[r²SCAN] Mg2SnS3O (Cm): lowest optical phonon at the zone centre (negative if imaginary) = 85.34 cm⁻¹
[HSE06] Au2AgCuIn2 (C2): density of states within about 0.2 eV of the Fermi level = 0.192 states/eV per atom
[rVV10] monoclinic TlGaSSe (C2/m), +3% uniaxial strain along [100], other dimensions held (remark: without LO-TO splitting): highest zone-center phonon frequency = 265 cm-1
[LAK] hexagonal AuCu3 (P63/mmc), on the lattice of PdCu3: density of states within about 0.2 eV of the Fermi level = 0.308 states/eV per atom
[r²SCAN] tetragonal TiVCo2P2 (P-4m2) (remark: without LO-TO splitting): highest zone-center phonon frequency = 391 cm-1
[r²SCAN] tetragonal PtCu2 (I4/mmm): resistivity times mean free path, ρλ (in the basal plane) = 7.416 10⁻¹⁶ Ω m², resistivity times mean free path, ρλ (along c) = 10.32 10⁻¹⁶ Ω m²
[r²SCAN] monoclinic Sn2PbSi (C2): volume = 32.3 Å³/atom
[HSE06] rhombohedral cadmium hafnate (CdHfO3) (R-3): formation energy = -2.59 eV/atom
[PET-MAD-S 1.6 (machine-learned potential)] trigonal CsRbLiInH6 (P3m1), -0.8% biaxial strain in the (0001) plane: volume = 16.9 Å³/atom
[PBEsol] monoclinic NbNi4Ga (C2/m), +2% biaxial strain in the (010) plane (remark: without LO-TO splitting): highest zone-center phonon frequency = 292 cm-1
[MS-B86bl] tetragonal SrNiSn3 (I4mm): density of states within about 0.2 eV of the Fermi level = 0.343 states/eV per atom
[HSE06] FeB (Pnma), on the lattice of VB: computed band gap = 0.00 eV; vs expt.: unstrained FeB (Pnma): band gap = 0 eV (a metal, no gap)
[PET-OMat-S (machine-learned potential)] trigonal HgZnSeTe (P3m1) (remark: without LO-TO splitting): highest zone-center phonon frequency = 206 cm-1
[HISS] hexagonal NbRu4Mo (P-6m2), on the lattice of NbW4Mo: computed band gap = 0.00 eV
[r²SCAN+rVV10] trigonal SnBi4S7 (P-3m1), +1.2% uniaxial strain along [11-20]: energy relative to the unstrained cell = 0.826 meV/atom, uniaxial stress, positive in tension = 0.858 GPa
[WC] Lu2PtO2 (I4/mmm): volume = 15.7 Å³/atom
[r²SCAN] monoclinic TaNbPt2Pd8 (C2/m): volume = 15.3 Å³/atom
[PET-OMat-S (machine-learned potential)] YScIn2N4 (R3m): lowest optical phonon at the zone centre (negative if imaginary) = 83.40 cm⁻¹
[r²SCAN] rhombohedral Na2MnSnI6 (R3): hole mass (harmonic mean over directions) = 0.659 m_e, largest spin moment on one atom = 4.641 μB
[HSE06+D3] rhombohedral Cu2TeBr6 (R-3): lowest optical phonon at the zone centre (negative if imaginary) = 38.13 cm⁻¹
[rVV10] tetragonal tungsten tetrachloride oxide (WOCl4) (I4), +1% biaxial strain in the (001) plane: energy relative to the unstrained cell = 0.418 meV/atom, mean in-plane stress, positive in tension = 0.278 GPa
[OFR2] ScCu4Al (F-43m): density of states within about 0.2 eV of the Fermi level = 0.159 states/eV per atom
[HISS] trigonal Al2Tl2SSe3 (P3m1), -2% biaxial strain in the (0001) plane: computed smallest direct gap = 1.793 eV, energy relative to the unstrained cell = 7.730 meV/atom, mean in-plane stress, positive in tension = -2.819 GPa
[MS2] hexagonal CaRhP (P-6m2): computed band gap = 0.00 eV